Calculated properties

| formula | symmetry | system | method | remark | result |
|---|---|---|---|---|---|
| amorphous InGaZnO$_4$ | - | Zn atom (bonded to 4 O; 3.75 Å from the defect) at an O vacancy holding one H (charge -1; as H on metal; the missing O was bonded to 2 Ga and 1 Zn; nearest metals Ga at 1.5 Å, Ga at 1.5 Å, Zn at 2.0 Å, Zn at 3.8 Å and In at 3.8 Å) | LAK on r2SCAN geometries | such values missed their lab check; a learned potential made the glass; metals trap two of the electrons, and in HSE06 such forms are almost never as stable as charge +1 | ⁶⁷Zn quadrupole coupling C_Q (eQV_zz/h) 26.6 MHz |
| α-cristobalite SiO2(101) with 4.9 single silanols per nm² | - | reaction O-Cu(acac)* + H2 → O-CuH* + Hacac (co-reactant's ligand exchange; following O-H* + Cu(acac)2 → O-Cu(acac)* + Hacac; the grafted Cu is bonded to one O of the surface), 1.63 nm² cell | transition-state theory on r2SCAN+rVV10 | this method missed its lab check on barriers; the products lie above the transition state | log10(rate/s⁻¹) per free site from the gas at 1 Torr, 100 °C -11.9; log10(rate/s⁻¹) per free site from the gas at 1 Torr, 200 °C -8.7; log10(rate/s⁻¹) per free site from the gas at 1 Torr, 300 °C -6.6; log10(rate/s⁻¹) per free site from the gas at 1 Torr, 400 °C -5.1 |
| amorphous In-Zn-O with In:Zn = 2:1 | - | O atom (bonded to 3 In and 1 Zn; 2.22 Å from the defect) at interstitial H (charge -1; as a hydroxyl; nearest metals Zn at 2.2 Å, In at 2.3 Å, In at 2.4 Å, In at 2.6 Å and Zn at 2.7 Å) | LAK on r2SCAN geometries | such values missed their lab check; a learned potential made the glass; it may ionize in a larger cell; metals trap two of the electrons, and in HSE06 such forms are almost never as stable as charge +1; includes a lasting rearrangement of the glass | NQCC C_Q for ¹⁷O 3.87 MHz |
| initially bare 4H-SiC(11-20), after adsorbing 14.9 H per nm² | - | removal of one surface atom as SiH(g), 1.07 nm² cell | rev-vdW-DF2//r2SCAN+rVV10 | not checked against measurements; an upper bound | removal energy at the easiest site found, with any ligands taken from the surface 9.00 eV |
| amorphous In-Zn-O with In:Zn = 1:5 | - | O atom (bonded to 1 In and 3 Zn; 3.21 Å from the defect) at an O vacancy holding two H (charge +2; as one H on metal and a hydroxyl; the missing O was bonded to 4 Zn; nearest metals Zn at 1.9 Å, Zn at 2.0 Å, Zn at 2.2 Å, Zn at 2.4 Å and Zn at 2.7 Å) | r²SCAN | not checked against measurements; a learned potential made the glass; without the cell's charged background, about 0.2 eV higher per unit of positive charge; with the core hole its sign may differ | O 1s binding energy shift in the initial-state approximation, relative to the O mean in the pristine film -0.10 eV; initial-state oxygen 1s core-electron binding energy minus that of the same atom without the defect -0.10 eV |
| fluorinated m-HfO$_2$(001) (7.6 bridging F nm⁻²) | - | recoil ejection of F from the surface, 13.85 eV recoil of the topmost F atom (2 F-Hf bonds to the surface) at 50° to the outward normal, random open azimuth, 1.06 nm² supercell, 0 K, one trajectory | r2SCAN molecular dynamics | - | peak restoring force on F 2.55 eV/Å; F rise at F$_{max}$ 0.46 angstrom; trajectory angle to the surface normal upon detachment of the fluorine 59 degrees; E$_{kin}$,∥(F) on clearing the surface 4.63 eV; substrate kinetic energy as the fluorine atom escapes from the surface 0.60 eV; largest substrate-atom displacement u$_{max}$ at the instant the emitted F gets clear 0.43 angstrom |
| bare TiN film surface, (100) orientation | - | reaction SiH2(NEt2)2 → SiH2(NEt2)* + NEt2* (dissociative adsorption), 1.16 nm² surface cell | r2SCAN+rVV10 | its electronic state is in doubt | zero-point correction to E$_{ads}$ before reaction 0.06 eV; ZPE contribution to the overall reaction energy, from the separated reactants to the product -0.03 eV |
| gas-phase silyl group transfer between Al(CH$_3$)$_2$Cl and Si$_2$Cl$_6$ producing Al(SiCl$_3$)(CH$_3$)Cl and SiCl$_3$CH$_3$ | - | - | transition-state theory with Eckart tunneling on r2SCAN-D4//ωB97X-D3(BJ) | not checked against measurements | log₁₀ of the rate coefficient in cm³ molecule⁻¹ s⁻¹ at 100 °C in the high-pressure limit -31.3; log₁₀ of the rate coefficient in cm³ molecule⁻¹ s⁻¹ at 200 °C in the high-pressure limit -28.1; log₁₀ of the rate coefficient in cm³ molecule⁻¹ s⁻¹ at 300 °C in the high-pressure limit -26.0; log₁₀ of the rate coefficient in cm³ molecule⁻¹ s⁻¹ at 400 °C in the high-pressure limit -24.4 |
| a-In–Ga–Zn–O with cation ratio In:Ga:Zn = 2:3:1 | - | O atom (bonded to 1 In and 2 Ga at 1.88 to 2.08 Å), defect-free, melt-quenched sample 4 | HSE06 on r2SCAN geometries | such values missed their lab check; a learned potential made the glass | NQCC C_Q for ¹⁷O 5.37 MHz |
| the reaction CH3OH* → CH3O* + H* on Mo(110) precovered with 8.0 O per nm² | - | 1.12 nm² cell | optB88-vdW//rev-vdW-DF2 | not checked against measurements | surface reaction energy ΔE, each adsorbate in its own cell -1.21 eV |
| tellurantimony (antimony(III) telluride) | - | Br atom occupying a Te lattice site, at the 3a Wyckoff position with 6 Sb nearest neighbours, average distance 3.17 Å | HSE06 | this method missed its lab check | upper limit of the stable charge-state range 1 e; lower limit of the stable charge states 0.00 e |
| reaction Rh(acac)(cod)* → Rh(CH3C(O)CHC(CH2)O)(cod)* + H* on Rh(111) precovered with 5.7 CO per nm² | - | 1.57 nm² cell, acac: acetylacetonate, cod: 1,5-cyclooctadiene | harmonic transition-state theory on r2SCAN+rVV10//rev-vdW-DF2 | the same calculation in rev-vdW-DF2 missed its lab check on clean surfaces' barriers; any barrier to entering the layer is left out; the slab's lower magnetic state isn't used; may be too fast, as any rise to the separated fragments isn't counted | log10(s$_r$) at 300 °C, with s$_r$ the reactive sticking coefficient without blocking by the layer 0.0 |
| Al$_2$O$_3$ film on the Al$_{0.25}$Ga$_{0.75}$N(0001) substrate | - | N atom (bonded to 2 Al at 1.89 to 1.90 Å and 2 Ga at 1.96 to 1.97 Å; 3.2 Å from the defect's centre; 4.1 Å into the Al0.25Ga0.75N from the interface at the Ga face (0001) of Al0.25Ga0.75N) at an N vacancy (charge 0; spin moment 1 μB; 4.0 Å into the Al0.25Ga0.75N from the interface at the Ga face (0001) of Al0.25Ga0.75N) in a stack | r2SCAN ΔSCF on HSE06 geometries | atoms' shifts narrowly missed their lab check; one small model of the interface; the glass has partly ordered; the mean of any spin-split line | N 1s binding energy shift referenced to the average in the interior of defect-free Al$_{0.25}$Ga$_{0.75}$N -0.30 eV |
| a-Al$_2$O$_3$-coated a-SiO$_2$ | - | Al atom (bonded to 3 O at 1.67 to 1.78 Å and 1 F at 1.76 Å; bonded to the added F; 1.2 Å into the amorphous Al2O3 from the interface) at an O vacancy with added 2 F (charge 0; 1.8 Å into the amorphous Al2O3 from the interface) in a stack | r2SCAN ΔSCF on HSE06 geometries | atoms' shifts narrowly missed their lab check; one small model of the interface; includes a wider rearrangement of the stack; the frozen core made Al's shifts 12% off in test molecules | Al 2p CLS vs. mean BE inside defect-free a-Al$_2$O$_3$ 0.80 eV |
| GaN(10$\bar{1}$0) slab, initially bare, with Cl surface coverage of 6.1 atoms per square nanometre | - | removal of one surface atom as GaCl3(g), 0.99 nm² surface cell | HSE06//r2SCAN+rVV10 | not checked against measurements; a rebuilt layer, which a real surface needn't reach; an upper bound | removal energy at the easiest site found, with any ligands taken from the surface 2.50 eV |
| hydroxylated hexagonal La$_2$O$_3$(0001) (10.0 OH/nm²) | - | surface O atom (bonded to H and 2 La, and to Hf of the adsorbate; 0.1 Å above the adsorbate-free surface's top heavy atom) beside intact adsorbed HfCl4, surface coverage 0.83 nm⁻² | r2SCAN+rVV10 | one of several forms of this termination; the surface is metastable, as it has a lower form; a bond of the surface opens | oxygen–hydrogen bond length 0.97 angstrom; distance from O to its nearest bonded La neighbour 2.53 angstrom; largest bonded O–La distance 2.68 angstrom; distance from surface O to the bonded Hf atom of the adsorbate 2.15 angstrom |
| TiCl$_4$ adsorbate on the Al termination of Al$_3$Ti(110) with an existing CH$_3$ adlayer (7.1 CH$_3$ nm⁻²) | - | surface cell area 1.4 nm² | rev-vdW-DF2 | this method missed its lab check on clean surfaces; the layer has a lower arrangement that the search missed; the layer is metastable; it binds differently on the clean surface | shift in adsorption energy vs. the clean surface (positive if weaker) 2.00 eV |
| reaction Si2H6* → SiH3SiH2* + H* on Si-terminated PtSi(011) (axes b < a < c) precovered with 3.8 CH2CHCH2 per nm² | - | surface cell area 1.58 nm² | RPBE//rev-vdW-DF2 | not checked against measurements | surface reaction energy ΔE, each adsorbate in its own cell -0.70 eV |
| a single Co adatom on two layers of pseudomorphic Pd on Ru(0001) | - | - | r2SCAN+rVV10 | this method missed its lab check on metal adatoms; the added element's arrangement is assumed | adsorption energy referenced to the isolated gas-phase atom (negative if bound) -3.640 eV |
| hafnium disilicide | Cmcm | C49 phase (c < a < b setting), (100)[001] shear, remaining stress components relaxed to zero | r²SCAN | past the first instability in r2SCAN | lowest phonon frequency on a small supercell's q-grid at shear strain γ = 14% (zone-center acoustic modes omitted, negative for an unstable mode) -0.44 THz; lowest phonon frequency on a small supercell's q-grid at shear strain γ = 21% (zone-center acoustic modes omitted, negative for an unstable mode) -2.53 THz |
| gaseous Fe(CO)3(NMe3) | - | name: tricarbonyl(trimethylamine)iron | binary-encounter-Bethe (BEB) theory on G0W0 levels//ωB97X-D3(BJ) | not checked against measurements | electron-impact ionization rate constant (Maxwellian EEDF, T$_e$ = 2 eV) 1.1e-15 m³/s; electron-impact ionization rate constant (Maxwellian EEDF, T$_e$ = 3 eV) 6e-15 m³/s; electron-impact ionization rate constant (Maxwellian EEDF, T$_e$ = 5 eV) 3.2e-14 m³/s; electron-impact ionization rate constant (Maxwellian EEDF, T$_e$ = 10 eV) 1.6e-13 m³/s |
| a-In–Ga–Zn–O with cation ratio In:Ga:Zn = 1:3:6 | - | mean spectrum of 8 random O atoms, defect-free, melt-quenched sample 5, broadened by 1 eV, energy scale aligned to the experimental peak of ZnO | LAK with a full core hole on r2SCAN geometries | such values missed their lab check; a learned potential made the glass | O K-edge absorption threshold (taken at a cross-section of 0.25 Mb) 532.05 eV; intensity-weighted mean energy of the O K-edge absorption (528–548 eV) 538.53 eV; photon energy hν of the single maximum in the O K-edge photoabsorption cross-section 534.5 eV |
| rhombohedral BTO | R3m | Mn atom occupying a Ti lattice site | HSE06 | - | distance between Mn and its nearest neighbor O in the +3 charge state 1.82 angstrom; Mn displacement from the ideal lattice site, charge state +3 0.20 angstrom; distance between Mn and its nearest neighbor O in the +2 charge state 1.85 angstrom; Mn displacement from the ideal lattice site, charge state +2 0.31 angstrom; distance between Mn and its nearest neighbor O in the +1 charge state 1.82 angstrom; Mn displacement from the ideal lattice site, charge state +1 0.26 angstrom |
| Mg-Ti co-doped h-BN-like Al$_{0.75}$Sc$_{0.25}$N (8.33% Mg, 8.33% Ti of cation sites), constrained to be planar | - | no applied stress, one SQS realization with cell contents Al$_{28}$Sc$_{12}$Ti$_4$Mg$_4$N$_{48}$ | r²SCAN | the same calculation in HSE06 missed its lab check | calculated electronic band gap (counting any defect levels) 1.35 eV |
| beta-silicon nitride | - | complex of a C atom occupying a N lattice site and a H interstitial defect, N site, CN = 3 (Si), d$_{avg}$ = 1.74 Å, M = 1 μB (q = -1), 0 μB (q = -2), metastable at q = -1 | HSE06 | one charge is never the lowest (negative U); the pair isn't bound at some charges; one vibration describes it poorly; such values missed their lab check | mean number of phonons emitted (Huang–Rhys factor) on relaxing in charge state -1 from the charge -2 geometry 8.5; effective phonon energy at charge -1, -1/-2 configuration coordinate 191 meV; mean number of phonons emitted (Huang–Rhys factor) on relaxing in charge state -2 from the charge -1 geometry 21; effective phonon energy at charge -2, -1/-2 configuration coordinate 152 meV; emission linewidth at 0 K for hole capture by the -2 charge state 0.56 eV |
| fluorinated (110) face of rutile-phase SnO$_2$ carrying 9.3 fluorine atoms per square nanometer | - | top Sn atom (originally bonded to 5 O and 1 F) carrying 1 OiPr (the surface has 1 F fewer), 1.29 nm² surface cell | r2SCAN+rVV10 | a state may be metastable; sensitive to the slab's thickness | Bader net atomic charge (NAC) of Sn 2.57 e; sum of the Bader charges of the ligands -0.52 e; outward relaxation of the Sn atom 0.06 angstrom; minimum bond length of the Sn atom to the surface 2.10 angstrom; no. of Sn-surface bonds left 5 |
| gallium(III) phosphide | - | complex of a Cd atom occupying a Ga lattice site and a vacant P site, charge +2, atom: Ga with 3 P at 2.29 to 2.30 Å, 2.9 Å from the defect | r2SCAN ΔSCF | such values missed their lab check, which had only other elements; one k-point can split like atoms by about 0.3 eV | Ga 2p core-level shift relative to the perfect crystal 1.19 eV; initial-state contribution to the Ga 2p core-level shift relative to the perfect crystal 1.25 eV; ΔE$_B$(Ga 2p) due to final-state effects (vs. the pristine host) -0.06 eV |
| Sc- and W-codoped o-ZrO$_2$ (Pca2₁), Sc at 6.25% and W at 3.12% of the cation sublattice | - | fully relaxed, one Zr$_{29}$Sc$_2$WO$_{64}$ SQS, uniform shift-across (SA) switching path through Pbcm, O passing through the cation planes | r²SCAN | not checked against measurements | energy barrier for polarization reversal 142.7 meV per formula unit; energy of the polarization-reversed state with respect to the starting state, for a fixed dopant arrangement 1.8 meV per formula unit; half the switched polarization along c 69.2 μC/cm² |
| cubic scandia | Ia$\bar{3}$ | Ar interstitial defect | HSE06 | - | distance between Ar and its nearest neighbor O in the 0 charge state 2.42 angstrom; distance between Ar and its nearest neighbor O in the -1 charge state 2.38 angstrom; distance between Ar and its nearest neighbor O in the -2 charge state 2.36 angstrom |
| interstitially incorporated In in amorphous Ni$_{50}$Ta$_{50}$ | - | starting positions at the largest voids, after relaxation, mean over sites | PBEsol on r2SCAN geometries | not checked against measurements; a learned potential made the glass | E$_{sol}$ (ref. bulk In) 1.07 eV; E$_{sol}$ at the saddle point of the easiest hop, referenced to bulk In 2.89 eV |
| first transition state in the aqueous cleavage of the Ge-Ge bond of Ge(OH)-Ge at a corner of a ten-atom cage cut from germanium and capped with H, as on a (111) face (a cluster model of germanium) by OH⁻ | - | 3 further explicit waters, etchant at 1 mol/L, direct path with no adduct; at this point: Ge-O forms and Ge-Ge breaks | B3LYP-D4/C-PCM | the vibrations don't confirm a saddle | distance between the central Ge and the leaving Ge 3.312 angstrom; imag. freq. (abs. value) 21 cm^-1; interatomic distance r(Ge-O) for the developing bond 1.909 angstrom; entering group–reaction centre–leaving group angle 178 degrees |
| nonpolar orthorhombic Pbcn polymorph of HfO$_2$ at an Ho cation fraction of 6.25% and a compensating O-vacancy site fraction of 1.56% | - | no applied stress, one SQS realization with cell contents Hf$_{30}$Ho$_2$O$_{63}$ | HSE06 on r2SCAN+rVV10 geometries | not checked against measurements; 4f levels left out | top of the occupied states relative to that of the polar Pca2_1 phase, anion-aligned -0.30 eV; CBM relative to the polar Pca21 phase's CBM, anion-aligned -0.22 eV |